Computed values

We ran transition-state theory on r2SCAN+rVV10 on the reaction Hf(NMe2)4 → Hf(NMe2)3* + NMe2* (Hf(NMe2)4 = tetrakis(dimethylamido)hafnium) at a full inhibitor layer of methanesulfonic acid (bound by MeSO3H → CH3SO3* + ½ H2; 6.1 per nm²) on bare W(110) (1.48 nm² cell, gas at 10 Pa) (remark: not checked against measurements; an inhibitor lifts off the surface, over an unknown barrier; from a constrained structure, not a true saddle; includes a rearrangement of the surface; the final products' energy is unknown; the inhibitors move aside, over an unknown barrier; with estimated vibrations) and found that its log10 of the net rate per site in s⁻¹, ignoring competing reactions (150 °C) is -44.1, its log10 of the net rate per site in s⁻¹, ignoring competing reactions (250 °C) is -37.0 and its log10 of the net rate per site in s⁻¹, ignoring competing reactions (350 °C) is -32.2.

We ran HSE06 hybrid DFT on Ag2ScAl [Fm-3m] (crystal structure from r2SCAN) and found that its ballistic conductance per area (across the (001) plane) is 0.483 ×10¹⁵ S/m², its ballistic conductance per area (across the (110) plane) is 0.499 ×10¹⁵ S/m² and its ballistic conductance per area (across the (111) plane) is 0.532 ×10¹⁵ S/m².

We ran ωB97X-D3(BJ) on gaseous RhCl(PF3)2 (name: chlorobis(trifluorophosphine)rhodium) and found that its zero-point energy is 0.643 eV.

We ran HSE06-D3(BJ)//r2SCAN+rVV10 on the ligand transfer F* + SiCl2(CH3)2 → Cl* + SiFCl(CH3)2, which hands Cl to a top Hf atom (originally bonded to 6 F) on amorphous HfF4 (1.39 nm² cell) (remark: not checked against measurements; one site of one small amorphous model) and found that its adsorption energy before reaction (negative if bound) is -0.80 eV, its reaction energy (from the separated reactants to the separated products) is -0.27 eV, its reaction energy (from the separated reactants to the adsorbed products, before desorption) is -0.98 eV and its desorption energy of the gaseous product is 0.70 eV.